First-principles data

Formula, Case, Method, Remark, Result
HfO2 with an amorphous structure, "reaction Hf-O + H2O → Hf-OH + H-O of one molecule with one Hf-O bond, at one 2.21 Å bond picked as typical, with the attacked Hf bonded to 6 O, and the leaving O to 4 Hf at angles of 92°, 97° and 121° to the bond, with the molecule beside it, before it reacts", r2SCAN+rVV10, a learned potential made the glass; other bonds change too, partial charge of the attacked hafnium from Bader analysis 2.63 e; Bader effective charge of the departing O atom -1.34 e; QTAIM charge of the molecule's O atom -1.31 e; Bader effective charge of the H atom that undergoes transfer 0.63 e
HfSiO4 with an amorphous structure, "reaction Hf-O + NH3 → Hf-NH2 + H-O of one molecule with one Hf-O bond, in the product structure for one 1.93 Å bond of the attacked HfO6 unit, selected for low transition-state energy, the leaving O bridging 2 Hf at an angle of 144°", r2SCAN+rVV10, a learned potential made the glass; other bonds change too; the attacked bond doesn't fully break, partial charge of the attacked hafnium from Bader analysis 2.61 e; Bader effective charge of the departing O atom -1.29 e; QTAIM charge of the molecule's N atom -1.43 e; Bader effective charge of the H atom that undergoes transfer 0.66 e
Hf2Si2O5N2 with an amorphous structure, "reaction Hf-N + H2O → Hf-OH + H-N of one molecule with one Hf-N bond, at one 2.01 Å bond picked for a low transition state, with the attacked Hf bonded to 3 O and 2 N, and the leaving N to 4 Hf at angles of 96°, 103° and 151° to the bond, before the molecule comes", r2SCAN+rVV10, a learned potential made the glass, partial charge of the attacked hafnium from Bader analysis 2.42 e; Bader effective charge of the departing N atom -1.72 e